LaIr2Sn2 in I4/mmm by DFT-PBEsol → electron-phonon resistivity at 300 K 34.1 μΩ·cm
ScVB4 in Immm by DFT-PBEsol → electron-phonon resistivity at 300 K 10.2 μΩ·cm
TcOsAl2 in P4/nmm by DFT-PBEsol → electron-phonon resistivity at 300 K 27.6 μΩ·cm
Sc3BBi in Pm-3m by DFT (r2SCAN) → electron-phonon resistivity at 300 K 36.1 μΩ·cm
Zr2Ge2SbTe in P4mm by DFT-PBEsol → electron-phonon resistivity at 300 K 28.9 μΩ·cm
α-ThSi2-type lanthanum disilicide in I41/amd by DFT-PBEsol → electron-phonon resistivity at 300 K 20.6 μΩ·cm; vs experiment: resistivity 236 μΩ cm (tetragonal)
Ti2ReIr in Fm-3m by DFT (r2SCAN) → electron-phonon resistivity at 300 K 7.1 μΩ·cm
Th2CPo in R-3m by DFT-PBEsol → electron-phonon resistivity at 300 K 41.6 μΩ·cm